Q: What does HSE06 on r²SCAN geometries give for a Zn atom (bonded to 4 O; 3.86 Å from the defect) at an O vacancy (charge +2; the missing O was bonded to 1 Ga and 3 Zn; nearest metals Zn at 2.1 Å, Zn at 2.3 Å, Ga at 2.9 Å, Zn at 2.9 Å and Zn at 3.4 Å) in a-InGaZnO (In:Ga:Zn = 1:1:2) (remark: such values missed their lab check; a learned potential made the glass)?
A: The ⁶⁷Zn NMR quadrupolar coupling parameter C_Q is 34.3 MHz.

Task: estimate the HISS result for the Si_Ga substitutional defect near the SiO2/GaN interface, polar-face model (d = 3.3 Å into GaN, interface 1: Ga-polar GaN(0001)/SiO2) (remark: one site in one model; shallow levels aren't counted).
Answer: lowest-energy charge state with the Fermi level at the GaN valence band edge 1 e and most stable defect charge when the Fermi energy is at the bottom of the GaN conduction band 0.00 e

Task: estimate the r²SCAN result for Li migration by the vacancy mechanism in RhAl (Pm-3m) (on Rh's site, paired with a vacancy of Rh) (remark: this method missed its lab check; an upper bound).
Answer: activation energy of diffusion at a fixed vacancy concentration 3.51 eV

Task: estimate the r²SCAN result for Al3 Os2 (I4/mmm) (remark: not checked against measurements).
Answer: bulk ballistic conductance per unit area along [1-10] at 300 K 0.558 ×10¹⁵ S/m²

Q: What does harmonic transition-state theory on optB88-vdW//rev-vdW-DF2 give for the dissociation of adsorbed SiH2I2 into adsorbed SiHI2 and H on the I-covered, Si-terminated NbSi2(10-12) surface (5.2 I nm⁻²) (surface cell area 1.53 nm²) (remark: the same calculation in rev-vdW-DF2 missed its lab check on clean surfaces' barriers; the surface itself rearranges)?
A: The log10 of the forward rate constant in s⁻¹ at 200 °C is 4.7, the log10 of the forward rate constant in s⁻¹ at 300 °C is 6.0, the log10 of the forward rate constant in s⁻¹ at 400 °C is 6.9 and the log10 of the reverse rate constant in s⁻¹ at 300 °C, per site at unit coverages is 4.7.

Task: estimate the binary-encounter-Bethe (BEB) theory on G0W0 levels//ωB97X-D3(BJ) result for gaseous RhFCl (name: chlorofluororhodium) (remark: not checked against measurements).
Answer: maximum total electron-impact ionization cross section 9.90 Å² and electron energy E_max at peak ionization cross section 84 eV

Q: What does r²SCAN give for Ba1 O3 Ti1 (P4mm) (tetragonal perovskite structure, shear on the (010) plane in the [101] direction, all other stress components relaxed) (remark: in r2SCAN the structure is unstable, or nearly so, even before it's strained; the structure may change to another form before the highest stress)?
A: The shear-induced dilatation at 1.92% shear strain is 0.5 %, the shear-induced dilatation at 2.4% shear strain is 0.5 %, the shear-induced dilatation at 3.5% shear strain is 0.7 %, the shear-induced dilatation at 7% shear strain is 1.5 %, the shear-induced dilatation at 10.5% shear strain is 2.9 % and the shear-induced dilatation at 14% shear strain is 5.1 %.

Q: What does r²SCAN+rVV10//rev-vdW-DF2 give for the decomposition of surface-bound SiHF2 to surface-bound SiF2 and hydrogen adatom on Pt(111) (remark: not checked against measurements)?
A: The energy change of the surface reaction, each species adsorbed on its own is -1.25 eV.